Calculated properties

C6H18Cl4P2Re [P21/c]; r2SCAN+rVV10; mean Bader basin volume V_Bader of Re: 14.3 Å³; mean Bader basin volume V_Bader of C: 12.6 Å³; mean Bader basin volume V_Bader of P: 10.4 Å³; mean Bader basin volume V_Bader of H: 6.6 Å³; mean Bader basin volume V_Bader of Cl: 30.6 Å³
K3AgTe4 [Immm]; r2SCAN+rVV10; mean Bader basin volume V_Bader of K: 23.9 Å³; mean Bader basin volume V_Bader of Ag: 27.5 Å³; mean Bader basin volume V_Bader of Te: 50.4 Å³
SrLaMnO4 [I4mm]; r2SCAN+U; mean Bader basin volume V_Bader of Sr: 15.9 Å³; mean Bader basin volume V_Bader of La: 18.2 Å³; mean Bader basin volume V_Bader of Mn: 7.5 Å³; mean Bader basin volume V_Bader of O: 13.2 Å³
Sc₄FeTe [C2/c]; r²SCAN; mean Bader basin volume V_Bader of Sc: 16.1 Å³; mean Bader basin volume V_Bader of Fe: 28.6 Å³; mean Bader basin volume V_Bader of Te: 39.1 Å³